orthorhombic Co$_2$SiGe (Pmc2$_1$), uniaxial [100] strain of -1.6% by DFT-PBE → density of states within about 0.2 eV of the Fermi energy 0.700 states/eV per atom, strain energy 1.051 meV per atom, uniaxial stress (+ tensile, − compressive) -1.611 GPa
trigonal TaPtS$_2$Se$_2$ (P$\bar{3}$m1) by DFT (LDA) → density of states within about 0.2 eV of the Fermi energy 0.351 states/eV per atom
trigonal B$_3$SbN$_2$As$_2$ (P3m1) by AM05 → density of states within about 0.2 eV of the Fermi energy 0.157 states/eV per atom
MgCuZn2O4 (Cm) by DFT-PBE → density of states within about 0.2 eV of the Fermi energy 0.394 states/eV per atom, spin polarization around the Fermi energy -84.62 %, maximum spin magnetic moment on a single atom 0.586 μ_B
cubic Ag$_2$HgGe (F$\bar{4}$3m), in the Ag$_2$HgSn lattice by PBE+D3(BJ) → density of states within about 0.2 eV of the Fermi energy 0.437 states/eV per atom, mean Fermi speed 8.700 10⁵ m/s
CsCu4S3 (P4/mmm) by DFT-PBE → density of states within about 0.2 eV of the Fermi energy 0.525 states/eV per atom
tetragonal Sr$_2$TiNbO$_6$ (P4/mmm) by DFT-PBEsol → density of states within about 0.2 eV of the Fermi energy 0.191 states/eV per atom
cubic InC (Fm$\bar{3}$m) by PBEsol+SOC → density of states within about 0.2 eV of the Fermi energy 0.519 states/eV per atom, mean Fermi speed 7.794 10⁵ m/s